Computed values

According to r2SCAN+rVV10, C13H8BrI2NO [P-1, No. 2] has an electron effective mass at 2° from the a axis of 3.5 mₑ, an electron effective mass along a direction 14° from [01−1] of 30 mₑ and an electron effective mass along a direction 8° from [111] of 45 mₑ.